First-principles data

According to HSE06, Ca2LaSbO6 [P21/c] has a calculated energy gap of 5.42 eV.
According to PBEsol, neutral Vac$_{\mathrm{Ti}}$ (6-fold site) in monoclinic Ti$_{10}$VSb$_5$ [C2] (32-atom cell, from the pure elements) has an E$_f$ of 1.44 eV.
According to LDA, Mn5ZnGa4 [P4/mmm] has a spin polarization near E$_F$ of -30.71 % and a highest spin magnetic moment among all atomic sites of 2.574 μB.
According to PBEsol, Al$_{\mathrm{Si}}$ (6-fold site) in hexagonal ZrNi$_6$Si$_4$ [P-6m2] (1 in 12) has an electronic density of states near the Fermi level (within about 0.4 eV) of 0.504 states/eV per atom.
According to r²SCAN, zircon-type ScVO$_4$ has a cell parameter a of 6.798 Å and a c lattice constant of 6.131 Å. In the lab, it shows a = 6.779, c = 6.135 Å (zircon, 300 K, neutron powder diffraction).
According to PBEsol, neutral V$_{\mathrm{Mg}}$ in triclinic Mg$_2$Au$_9$ [P-1] (33-atom cell, Mg-rich) has an E$_f$ of 2.29 eV.
At the HSEsol level, neutral V$_{\mathrm{N}}$ (site 3 of 3) in monoclinic Hf$_4$Zr$_2$CN$_5$ [C2/m] (36-atom cell) shows an electronic density of states near the Fermi level (within about 0.4 eV) of 0.247 states/eV per atom.
According to LDA, the (010) face of orthorhombic BaAg [Pnma] (7.3 Å film) has an electronic density of states near the Fermi level (within about 0.2 eV) of 0.669 states/eV per atom.
According to MS0, Ni substituting for Fe in RbFeS2 [Immm] (1 in 8) has a net spin magnetization integrated over the cell of 2.002 μB and a highest spin magnetic moment among all atomic sites of 3.324 μB.
According to PBEsol, Sc substituting for Ti in Ti3Ni2Au3 [P-62m] (1 in 9) has a ΔE$_{sub}$ of -0.60 eV.
According to r²SCAN, orthorhombic Ta$_7$GeCo$_4$ [Immm] (close pair) has a pair binding energy (negative = bound) of -0.202 eV.
At the GFN1-xTB (tight binding) level, neutral V$_{\mathrm{S}}$ (site 6 of 10) in monoclinic TaMo$_4$S$_{10}$ [Cm] (30-atom cell) shows an electronic density of states near the Fermi level (within about 0.4 eV) of 0.397 states/eV per atom.
At the LDA level, Pb4ZnCdSn2Te8 [I4/mmm] (remark: doubtful) shows an electronic density of states near the Fermi level (within about 0.4 eV) of 0.279 states/eV per atom.
According to HSE12, the (101) surface of Mg4Y5Zn [P4/mmm] (10.8 Å film) (remark: doubtful: it includes the strain energy of another functional's geometry) has a surface formation energy of 1.12 J/m^2.
According to PBEsol, Ir$_{\mathrm{Si}}$ in Mn5Si3-type Y$_5$Si$_3$ (1 in 12) has a ΔE$_{sub}$ of 0.62 eV.
According to r²SCAN, the (0001) face of hexagonal PdCu$_3$Ga$_3$ [P6$_3$/m] (4.2 Å film) has an electronic density of states near the Fermi level (within about 0.2 eV) of 0.406 states/eV per atom.
At the PBEsol level, the (110) face of orthorhombic Sr$_2$Pt$_2$GaAl [Ibam] (11.4 Å film) shows an electronic density of states near the Fermi level (within about 0.2 eV) of 0.604 states/eV per atom.
At the MACE-MPA-0 (machine-learned potential) level, orthorhombic MnFe$_2$PtNi$_4$ [Amm2] shows a ΔH$_f$ of -0.09 eV per atom.
According to HSEsol, trigonal MgI$_2$ [P3m1] has a calculated E$_g$^dir of 4.682 eV.
According to r²SCAN+rVV10, neutral V$_{\mathrm{Se}}$ (next to 5 Pb and 1 Sn) in tetragonal Pb$_3$SnSe$_4$ [I4/mmm] (32-atom cell) has a calculated E$_{LUMO}$ − E$_{HOMO}$ of 0.000 eV.
At the HISS level, the (010) face of orthorhombic SrYAgSTe$_2$ [Cmcm] (7.1 Å film) (remark: doubtful: it includes the strain energy of another functional's geometry) shows a surface formation energy of 0.49 J/m^2.
According to HISS, the (010) face of monoclinic Ba$_5$Bi$_2$O$_2$ [C2/m] (8.3 Å film) (remark: doubtful: it includes the strain energy of another functional's geometry) has a surface formation energy of 0.47 J/m^2.
According to rVV10, rhombohedral BiAsSe$_3$ [R3m] has a ΔH$_f$ of -0.22 eV per atom.
At the r²SCAN level, S substituting for As (next to 1 Al and 3 Ga) in Ga2AlN2As [P3m1] (25% S) (remark: doubtful: the cells may differ in a second way, such as a distortion that only some of them made, so their differences needn't come from the stated change) shows an average bond length at the dopant site (4 nearest neighbors) of 2.377 Å and a change in cell volume per atom of 3.032 %.